DFT results

## AlBP2 in Pmn2_1, No. 31, +2.25% axial strain in the [100] direction
PBEsol results
energy relative to the unstrained cell: 4.664 meV/atom
uniaxial stress, positive in tension: 4.241 GPa